BLYP run on cubic Laves phase SmRh2 finished: a-axis length = 7.739 Å [expt.: a = 7.539 Å (MgCu2 type)]